Computed values

- SiO2 on Si0.5Ge0.5(001) coherently strained to Si, Si dangling bond (backed by two Si and one Ge, a centre of the Pb family) with B in place of the Si near the interface, 0.9 Å into the Si0.5Ge0.5 from interface 1: HSE (remark: one site in one model; not checked against measurements) passivation reaction energy (negative if exothermic) exchanging atoms with α-rhombohedral B and Si (Fermi level at mid-gap of Si0.5Ge0.5) 0.06 eV
- amorphous Ta2O5 with 4.7 OH per nm², reaction O-H* + MoOCl4 → O-MoOCl3* + HCl, 1.27 nm² cell, gas at 10 Pa: transition-state theory on rev-vdW-DF2//r2SCAN+rVV10 (remark: this method missed its lab check on sticking probabilities; a lower path may exist; a proton moves first, over the path's highest saddle; one patch of a glass that a learned potential made; other bonds change too; the slab has a lower form) log10 of the backward rate constant (s⁻¹) at 250 °C 6.9, log10 of the reaction probability per impingement at T = 250 °C 0.0
- the gas-phase reaction Pt(CH3)2(cod) → Pt(cod) + C2H6, cod: 1,5-cyclooctadiene: RPBE//PBE0-D3(BJ) (remark: not checked against measurements) reaction enthalpy at 298 K 114.0 kJ mol⁻¹
- reaction RuCl2(CO)3(g) + CH3OH(g) → Ru(s) + HCHO(g) + 3 CO(g) + 2 HCl(g): CCSD(T) with measured sublimation enthalpies ΔH_r at 298 K 1.88 eV